Computed values

r2SCAN with HSE06 band edges run on alpha-NaFeO2-type SrHfN2 (R-3m, rhombohedral), S(N) defect finished: (0/+) CTL above the VBM = 1.19 eV, (0/+) CTL below the CBM = 0.00 eV